Computed values

The reaction Zr(NMe2)4 → Zr(NMe2)3* + NMe2* (dissociative adsorption) on bare monoclinic ZrO2(-111) (1.33 nm² cell) was studied in HSE06-D3(BJ)//r2SCAN+rVV10 (remark: not checked against measurements; other bonds change too), where its reaction energy relative to the separated reactants equals -3.25 eV.
the cleavage of adsorbed BHOC(CF3)(CHC(CF3)(O)) into surface-bound hexafluoroacetylacetonate and BH on the (100) face of rhodium (hfac: hexafluoroacetylacetonate) was studied in optB88-vdW//rev-vdW-DF2 (remark: not checked against measurements), where its surface reaction energy ΔE, each adsorbate in its own cell equals -0.27 eV.
the dissociation of adsorbed SiBr3CH3 into adsorbed SiBr2CH3 and Br on Si/Ti-terminated C54 TiSi2(131) (a < b < c setting) was studied in rev-vdW-DF2 (remark: not checked against measurements), where its surface reaction energy ΔE, each adsorbate in its own cell equals -2.37 eV.
SiH3Cl* → SiH3* + Cl* on a NiSi(111) slab (Ni/Si-terminated) with a preadsorbed Cl coverage of 6.9 nm⁻² (1.16 nm² cell) was studied in r2SCAN+rVV10//rev-vdW-DF2 (remark: not checked against measurements; the layer rearranges into a higher form than its reference, and a lower one may exist), where its surface reaction energy ΔE, each adsorbate in its own cell equals -0.30 eV.
Within rev-vdW-DF2, the reaction SiCl2OC(CH3)(CHC(CH3)(O))* → SiClOC(CH3)(CHC(CH3)(O))* + Cl* on Sc/Si-terminated ScSi(010) (axes c < a < b) (remark: not checked against measurements) is found to have a surface reaction energy ΔE, each adsorbate in its own cell of -1.19 eV.
CH2NH(ads) → CH2(ads) + NH(ads) on mixed-terminated (Si/Ti) Ti5Si3(0001) was studied in RPBE//rev-vdW-DF2 (remark: not checked against measurements; the program warned about an electronic state), where its surface reaction energy ΔE, each adsorbate in its own cell equals -1.49 eV.
The etch step (*Ge)(*GeH)2GeI + HI(g) → (*GeH)2GeI2 + *GeH (HI breaking the Ge-Ge back bond) on Ge(110) surface with each topmost Ge atom bonded to one H atom (1.36 nm² cell) was studied in HSE06-D3(BJ)//r2SCAN+rVV10 (remark: not checked against measurements; other bonds change too), where its reaction energy from separated reactants to product equals -0.28 eV.
Within RPBE//rev-vdW-DF2, AlCl + H → Al + HCl (all species adsorbed on Al-terminated Ni2Al3(10-11)) (remark: this method puts whole depositions too far uphill) is found to have a surface reaction energy ΔE, each adsorbate in its own cell of 2.02 eV.
the reaction Cu(CF3C(O)CC(CF3)O)(cod)* → Cu(cod)* + CF3C(O)CC(CF3)O* on Al/Cu-terminated θ-CuAl2(101) (cod: 1,5-cyclooctadiene) was studied in RPBE//rev-vdW-DF2 (remark: this method puts whole depositions too far uphill), where its surface reaction energy ΔE, each adsorbate in its own cell equals -0.49 eV.
Within rev-vdW-DF2//r2SCAN+rVV10, the etch step (*N)SiF3 + HCl(g) + H2O(g) → *NH + H2O(g) + SiClF3(g) (HCl breaking the last Si-N back bond, with H2O as the proton's relay; once the site has reacted with 2 HF; the site also has a dative bond) on β-phase Si3N4(0001) with mixed surface termination, 6.0 NH2 plus 6.0 NH per nm² (1.50 nm² cell) (remark: not checked against measurements; other bonds change too; the by-product is still bonded; the reference surface relaxed to a lower form) is found to have a reaction energy before product desorption, relative to the separated reactants of -1.22 eV and an E_des of both gaseous products of 1.15 eV.
the reaction CH3C* + O* → CH2C* + OH* on the Ir(100) surface was studied in rev-vdW-DF2 (remark: not checked against measurements), where its surface reaction energy ΔE, each adsorbate in its own cell equals 0.07 eV.
CCHC(O)O* → CCHCO* + O* on Pt(111) was studied in RPBE//rev-vdW-DF2 (remark: not checked against measurements), where its surface reaction energy ΔE, each adsorbate in its own cell equals 0.54 eV.
the reaction Hf(CH3O)(MeCp)2(CH3)* → Hf(CH3O)(MeCp)2* + CH3* on Hf/N-terminated HfN(100) was studied in optB88-vdW//rev-vdW-DF2 (remark: this method puts whole depositions too far uphill), where its surface reaction energy ΔE, each adsorbate in its own cell equals -0.18 eV.
Within optB88-vdW//rev-vdW-DF2, the reaction HfBr2* + H* → HfBr* + HBr* on Si-terminated HfSi(210) (axes b < c < a) (remark: this method puts whole depositions too far uphill) is found to have a surface reaction energy ΔE, each adsorbate in its own cell of 2.52 eV.
The reaction Si-H + HBr → Si-Br + H2 of one molecule with one Si-H bond in hydrogenated silicon-rich silicon nitride (SRN, a-SiN:H, H atomic fraction 13%) represented by Si52N56H16 (mean over 3 typical bonds) was studied in r2SCAN on r2SCAN+rVV10 geometries (remark: the same calculation in r2SCAN+rVV10 missed its lab check on reaction energies; the glass is a bond-switching model), where its ΔEr (free gas + empty glass → reacted glass + free gaseous byproduct, < 0 if favorable) equals -0.18 eV.
Within RPBE//rev-vdW-DF2, the reaction Si(CH3)3(N(C(CH3)(NCH(CH3)2))(CH(CH3)2))* → Si(CH3)2(N(C(CH3)(NCH(CH3)2))(CH(CH3)2))* + CH3* on Co(0001) (remark: not checked against measurements) is found to have a surface reaction energy ΔE, each adsorbate in its own cell of 0.44 eV.
the reaction SiI2CH3* → CH3* + SiI2* on Si-terminated Mo5Si3(110) was studied in optB88-vdW//rev-vdW-DF2 (remark: not checked against measurements), where its surface reaction energy ΔE, each adsorbate in its own cell equals -0.21 eV.
iodine loss from adsorbed MoOI3 (MoOI3* → MoOI2* + I*) on the Mo/Si-terminated (110) slab of tetragonal MoSi2 was studied in RPBE//rev-vdW-DF2 (remark: this method puts whole depositions too far uphill), where its surface reaction energy ΔE, each adsorbate in its own cell equals 0.14 eV.
CH3CH2CH3* → CH3CHCH3* + H* on W(110) was studied in optB88-vdW//rev-vdW-DF2 (remark: not checked against measurements), where its surface reaction energy ΔE, each adsorbate in its own cell equals -0.31 eV.
The etch step (*O)2SiF2 + H(g) → (*O)SiHF2 + *O• (H• breaking the Si-O back bond, from the Si side; once the site has reacted with 1 HF) on amorphous SiO2 with 4.1 OH per nm² (at a site with one Si that starts bonded to F at 1.57, F at 1.58, O at 1.60 and O at 1.61 Å, whose 1.61 Å bond breaks, 1.45 nm² cell) was studied in RPBE//r2SCAN+rVV10 (remark: not checked against measurements; its electronic state is in doubt; one patch of a glass that a learned potential made; one site of one small amorphous model; other bonds change too; the surface is metastable, as it has a lower form), where its reaction energy from separated reactants to product equals 1.55 eV.
Within r2SCAN+rVV10//rev-vdW-DF2, O abstraction from HCOOH* forming CHOH* and O* on Mo(110) functionalized with 2.3 acac per nm² (1.75 nm² cell, acac: acetylacetonate) (remark: not checked against measurements; the layer has a lower arrangement that the search missed) is found to have a surface reaction energy ΔE, each adsorbate in its own cell of -1.68 eV.
Within r2SCAN+rVV10, the etch step (*Ge)GeCl3 + H(g) → *Ge• + GeHCl3(g) (H• breaking the last Ge-Ge back bond; once the site has reacted with 2 Cl2) on (100) surface of Si0.5Ge0.5 in the 2×1 reconstruction with one Cl at each end of every dimer (at a site with one Ge that starts bonded to Cl at 2.17, Cl at 2.17, Cl at 2.19 and Ge at 2.57 Å, whose 2.57 Å bond breaks, 1.22 nm² cell) (remark: not checked against measurements; includes the strain of a crowded layer; may include the relief of strain in an etched pit; one random arrangement of the alloy) is found to have a net energy change from isolated reactants to isolated products of -2.89 eV, an energy of the adsorbed products relative to the separated reactants of -3.24 eV and a desorption energy E_des of the volatile product of 0.35 eV.
Within optB88-vdW//rev-vdW-DF2, the reaction Ru(dmbd)(CO)3* → Ru(CH3C(CH2)C(CH2)CH2)(CO)3* + H* on Ru(10-15) (dmbd: 2,3-dimethylbutadiene) (remark: this method puts whole depositions too far uphill) is found to have a surface reaction energy ΔE, each adsorbate in its own cell of -0.06 eV.
Within RPBE//rev-vdW-DF2, the reaction Al(N(CH3)2)2(Cp)* → Al(N(CH3)2)2* + (Cp)* on Al/Ru-terminated RuAl(110) (remark: this method puts whole depositions too far uphill; an adsorbate's ring lies on the surface, and has nearly left its metal) is found to have a surface reaction energy ΔE, each adsorbate in its own cell of 0.00 eV.
The etch step *Al + *NH2 + HCl(g) + H2O(g) → *Al-Cl + H2O(g) + NH3(g) (HCl turning NH2 into NH3, with H2O as the proton's relay) on (10-10)-oriented AlN with one Al–NH2 bond per surface Al and one N–H bond per surface N (0.93 nm² cell) was studied in r2SCAN+rVV10 (remark: not checked against measurements), where its net energy change from isolated reactants to isolated products equals -0.92 eV, its ΔEr for the most favorable site identified (isolated reactants → isolated products) equals -1.03 eV, its energy of the adsorbed products relative to the separated reactants equals -1.89 eV and its energy required to desorb both gaseous products equals 0.96 eV.
The reaction As-Se + HCl → As-Cl + H-Se of one molecule with one As-Se bond in amorphous As2Se3 (at one 2.41 Å bond picked as typical, with the attacked As bonded to 3 Se, and the leaving Se to 2 As at an angle of 93° to the bond) was studied in r2SCAN on r2SCAN+rVV10 geometries (remark: the same calculation in r2SCAN+rVV10 missed its lab check on reaction energies; a learned potential made the glass), where its reaction energy ΔE referenced to the isolated molecule and the bare glass, negative if favorable equals 0.70 eV.
Within RPBE//rev-vdW-DF2, the cleavage of adsorbed SiH2I2 to adsorbed SiHI2 plus adsorbed H on Ru/Si-terminated CsCl-type RuSi(110) precovered to 3.1 PF3 per nm² (0.97 nm² cell) (remark: not checked against measurements; it may split as it lands) is found to have a surface reaction energy ΔE, each adsorbate in its own cell of -0.90 eV.
The reaction Zn(CH3)2(g) → ZnCH3* + CH3* (dissociative adsorption; ZnCH3 goes to the P atom and CH3 to the Ga atom) at two bonded surface atoms (bare Ga and bare P) on pristine GaP(110) (1.25 nm² cell) was studied in HSE06-D3(BJ)//r2SCAN+rVV10 (remark: not checked against measurements), where its reaction energy from infinitely separated reactants to the product, best site found equals -1.73 eV.
Within rev-vdW-DF2//r2SCAN+rVV10, the reaction O-H* + Sn(OtBu)4 → O-Sn(OtBu)3* + tBuOH (first ligand exchange) on hydroxylated rutile SnO2(110), with 4.7 terminal OH and 4.7 bridging OH per nm² (1.29 nm² cell) (remark: not checked against measurements; sensitive to the slab's thickness) is found to have an E(separated products) − E(separated reactants) of -0.43 eV, an energy of the separated products relative to the separated reactants, at the best site found of -0.85 eV, a reaction energy ΔE, separated reactants → adsorbed products (before desorption) of -0.97 eV and a desorption energy E_des (gaseous product) of 0.54 eV.
Within rev-vdW-DF2, CoCl2(ad) → CoCl(ad) + Cl(ad) on Co/Si-terminated CoSi(100) precovered with CH3 at 6.8 × 10¹⁴ cm⁻² (1.17 nm² cell) (remark: this method puts whole depositions too far uphill; the layer rearranges into a higher form than its reference, and a lower one may exist) is found to have a surface reaction energy ΔE, each adsorbate in its own cell of -0.21 eV.
The ligand transfer Cl* + HCOOH → HCOO* + HCl, which hands HCOO to a top Hf atom (originally bonded to 4 O and 3 Cl) on chlorine-terminated m-HfO2(-111) with a Cl surface density of 9.2 nm⁻² (1.31 nm² cell) was studied in HSE06-D3(BJ)//r2SCAN+rVV10 (remark: not checked against measurements; a far lower form of the product probably exists; includes the strain of a crowded layer; the product has a lower form), where its energy of reaction between the separated reactants and the separated products equals 0.35 eV.
The reaction PH3(g) + CH3* → PH2* + CH4(g) (exchange with a surface group; the molecule's H atom bonds to the surface group's C atom, and the rest of the molecule stays on the surface) at a surface Ga atom at the trench's edge on otherwise clean GaAs(001)-β2(2×4) (a neighbouring As bears H, 2.55 nm² cell) was studied in ωB97M-V//r2SCAN+rVV10 (remark: not checked against measurements), where its E(separated products) − E(separated reactants) equals -0.14 eV, its energy of the separated products relative to the separated reactants, at the best site found equals -0.68 eV, its reaction energy ΔE, separated reactants → adsorbed products (before desorption) equals -0.40 eV and its desorption energy E_des (gaseous product) equals 0.26 eV.